hybrid DFT (HSE06) predicts that a (100)-oriented CdZn4S4Se surface in I-4m2 (film 7.8 angstroms in thickness) has a VBM depth below vacuum of 6.51 eV.

vdW-DF3-opt1 gives a (111) film of Rb2ZrBr6 (about 12 Å thick (on the ordered crystal's own axes)) a VBM depth below vacuum of 6.43 eV.

r²SCAN+D3(BJ) gives an isolated sheet of GaAlS3 (gallium aluminum sulfide) in Cmc21 (2-layer stack) a VBM depth below vacuum of 6.85 eV.

hybrid DFT (HSE06) predicts that a (010)-oriented GaAlS2Se surface in Cm (film 11.2 angstroms in thickness) has a VBM depth below vacuum of 6.70 eV.

DFT (r2SCAN) gives a (001)-oriented Ca2AsH surface in P4/nmm (film 8.1 angstroms in thickness) a VBM depth below vacuum of 3.14 eV.

DFT-PBEsol predicts that a (100) slab of RbNa2TaSe4 (rubidium sodium tantalum selenide) in I-42m (film 11.3 angstroms in thickness) has a VBM depth below vacuum of 5.79 eV.

DFT (r2SCAN) predicts that a (11-20) slab of BaOsCoO6 (barium osmium cobalt oxide) in P312 (film 5.1 angstroms in thickness) has a VBM depth below vacuum of 6.10 eV.

DFT (LDA) predicts that a (001)-oriented CsC2N5 surface in C2/c (film 15.0 angstroms in thickness) has a VBM depth below vacuum of 6.59 eV.

DFT-PBEsol gives the (010) surface of SnO in P212121 (10.9 Å film) a VBM depth below vacuum of 5.12 eV. In the lab, SnO (P4/nmm) shows an ionisation energy of 4.65 eV (film, p-type, measured in air, photoelectron spectroscopy in air).

DFT-PBEsol predicts that a (010)-oriented HfGeO4 surface in P21212 (film 10.0 angstroms in thickness) has a VBM depth below vacuum of 6.48 eV.

HISS predicts that the (11-20) surface of HgZn3S3Se in R3m (5.9 Å film) has a VBM depth below vacuum of 6.77 eV.

hybrid DFT (HSE06) predicts that a (110)-oriented Cu2HgGeS2Se2 surface in Fmm2 (film 8.4 angstroms in thickness) has a VBM depth below vacuum of 5.88 eV.

HSE06+D3(BJ) predicts that an isolated sheet of AsP in R-3m (2-layer stack) has a VBM depth below vacuum of 6.14 eV.

DFT-PBEsol predicts that a (110) slab of Rb4HfTe4 (rubidium hafnium telluride) in I-42m (film 15.7 angstroms in thickness) has a VBM depth below vacuum of 4.22 eV.

hybrid DFT (HSE06) gives a (110)-oriented vacancy-ordered double perovskite Cs2ZrCl6 surface (film 14.6 angstroms in thickness) a VBM depth below vacuum of 8.13 eV.

DFT (LDA) predicts that a (11-20)-oriented Tl2GeF6 surface in P-3m1 (film 8.7 angstroms in thickness) has a VBM depth below vacuum of 7.95 eV.

r²SCAN+D3(BJ)-ATM+SOC predicts that a sheet of W2S3Te in Cm (2 layers) (remark: doubtful) has a VBM depth below vacuum of 5.79 eV.

hybrid DFT (HSE06) gives the neutral point defect V_{Cl} (site 3 of 3) in a sheet of Nb3TeCl7 (calculated in a cell of 33 atoms) (remark: doubtful) a VBM depth below vacuum of 5.61 eV.

r²SCAN+D3(BJ)-ATM gives a (001)-oriented Cd2CuP2O8 surface in P-1 (film 6.5 angstroms in thickness) a VBM depth below vacuum of 6.79 eV.

MS-PBEl predicts that an isolated sheet of Mo2Se3Te (remark: doubtful) has a VBM depth below vacuum of 5.42 eV.

DFT (LDA) predicts that a sheet of AsP5 in Cm (1 layer) (remark: doubtful) has a VBM depth below vacuum of 5.20 eV.

WC predicts that a (10-10)-oriented Pb5SnS4Se2 surface in P-3m1 (film 7.3 angstroms in thickness) has a VBM depth below vacuum of 4.81 eV.

hybrid DFT (HSE06) gives the (11-20) surface of delafossite ScCuO2 in R-3m (4.8 Å film) a VBM depth below vacuum of 4.86 eV.

DFT (r2SCAN) predicts that a (110) slab of CsRb4Br5 (cesium rubidium bromide) in I4/mmm (film 10.4 angstroms in thickness) has a VBM depth below vacuum of 5.98 eV.